orthorhombic TiScMnO4 (space group Imma) / r2SCAN / calculated smallest direct gap 0.51 eV
tetragonal GaHf9Ge4 (space group I4/mcm) / r2SCAN / average volume per atom 19.2 Å^3/atom
monoclinic SbSe2 (space group C2/m) / r2SCAN+rVV10 / weighted surface energy of the Wulff shape 0.31 J m⁻² / largest {hkl} Wulff area fraction 37 % / equilibrium crystal shape (ECS) flatness 1.47 / elongation of the equilibrium crystal shape 1.38 / sphericity of the Wulff shape 0.86 / formation energy of a 5 nm nanoparticle -0.169 eV per atom
monoclinic V3Mn2Cu2NaO12 (space group C2/c) / r2SCAN (remark: the magnetic order is undecided) / magnetic moment 0.40 μ_B/atom